DFT results

We ran B2GP-PLYP-D3(BJ)//ωB97X-D3(BJ) on the SH⁺ + Ge(SH)₃ + 2e⁻ fragmentation channel of gas-phase Ge(SH)₄ under electron impact (remark: not checked against measurements) and found that its thermochemical reaction threshold ΔE(0 K) is 13.36 eV. When the GeI₃ + Cl⁺ + 2e⁻ channel in the electron ionization of gas-phase GeClI₃ is calculated with PBE0-D3(BJ)//ωB97X-D3(BJ) (remark: not checked against measurements), the thermochemical reaction threshold ΔE(0 K) is 16.41 eV. When the gas-phase dissociative ionization e⁻ + W(NtBu)(NMe2)2 → W(NtBu)(NMe2) + NMe2⁺ + 2 e⁻ is calculated with r2SCAN-D4//ωB97X-D3(BJ) (remark: not checked against measurements; a ground state's spin is unsure; the ion is taken intact, though it has a lower isomer), the thermochemical reaction threshold ΔE(0 K) is 12.45 eV. We ran B2GP-PLYP-D3(BJ)//ωB97X-D3(BJ) on the gas-phase dissociative ionization e⁻ + SiMe2(SiH3) → SiMe(SiH3) + CH3⁺ + 2 e⁻ (remark: not checked against measurements) and found that its thermochemical reaction threshold ΔE(0 K) is 12.63 eV. We ran PBE0-D3(BJ)//ωB97X-D3(BJ) on the gas-phase dissociative ionization e⁻ + Ir(EtCp) → Ir⁺ + EtCp + 2 e⁻ (remark: not checked against measurements; includes a large, rough spin-orbit shift; a ground state's spin is unsure) and found that its thermochemical reaction threshold ΔE(0 K) is 11.78 eV. We ran r2SCAN-D4//ωB97X-D3(BJ) on the gas-phase dissociative electron attachment e⁻ + SiCl3(Me-amd) → SiCl3 + Me-amd⁻ (Me-amd: N,N'-dimethylacetamidinato) (remark: not checked against measurements) and found that its thermochemical reaction threshold ΔE(0 K) is 2.41 eV. We ran r2SCAN-D4//ωB97X-D3(BJ) on the IrCl₂(NH₂) + Cl⁺ + 2e⁻ channel in the electron ionization of gas-phase IrCl₃(NH₂) (remark: not checked against measurements) and found that its thermochemical reaction threshold ΔE(0 K) is 15.75 eV. When the gas-phase dissociative ionization e⁻ + Si(vinyl)Cl → Si(vinyl)⁺ + Cl + 2 e⁻ is calculated with ωB97M-V//ωB97X-D3(BJ) (remark: not checked against measurements), the thermochemical reaction threshold ΔE(0 K) is 11.18 eV. We ran B2GP-PLYP-D3(BJ)//ωB97X-D3(BJ) on the process e⁻ + Ru(OH)₃ → Ru(OH)₂⁻ + OH (DEA, gas phase) (remark: not checked against measurements) and found that its thermochemical reaction threshold ΔE(0 K) is 1.46 eV. We ran ωB97M-V//ωB97X-D3(BJ) on the gas-phase ion-pair formation e⁻ + BMe2(OSiH3) → BMe2⁺ + SiH3O⁻ + e⁻ (remark: not checked against measurements) and found that its thermochemical reaction threshold ΔE(0 K) is 9.15 eV. When the process e⁻ + Co(CO)(NO)(OH₂) → Co(CO)(OH₂)⁻ + NO (DEA, gas phase) is calculated with ωB97M-V//ωB97X-D3(BJ) (remark: not checked against measurements; spin-contaminated; a ground state's spin is unsure), the thermochemical reaction threshold ΔE(0 K) is 1.37 eV. We ran ωB97M-V//ωB97X-D3(BJ) on the gas-phase dissociative electron attachment e⁻ + Cu(thd) → Cu⁻ + thd (thd: 2,2,6,6-tetramethyl-3,5-heptanedionato) (remark: not checked against measurements) and found that its thermochemical reaction threshold ΔE(0 K) is 2.37 eV. When the gas-phase dissociative ionization e⁻ + AsH2(NMe2) → AsH(NMe2) + H⁺ + 2 e⁻ is calculated with B2GP-PLYP-D3(BJ)//ωB97X-D3(BJ) (remark: not checked against measurements), the thermochemical reaction threshold ΔE(0 K) is 16.34 eV. When Cl⁻ formation from gaseous SbOCl by electron-induced ion-pair dissociation, leaving SbO⁺ is calculated with B2GP-PLYP-D3(BJ)//ωB97X-D3(BJ) (remark: not checked against measurements), the thermochemical reaction threshold ΔE(0 K) is 7.80 eV. When the SiFBr + H⁻ channel of DEA to gaseous SiHFBr is calculated with B2GP-PLYP-D3(BJ)//ωB97X-D3(BJ) (remark: not checked against measurements), the thermochemical reaction threshold ΔE(0 K) is 1.38 eV. When the gas-phase dissociative ionization e⁻ + SiCl3(NH2) → SiCl2(NH2)⁺ + Cl + 2 e⁻ is calculated with r2SCAN-D4//ωB97X-D3(BJ) (remark: not checked against measurements), the thermochemical reaction threshold ΔE(0 K) is 11.72 eV.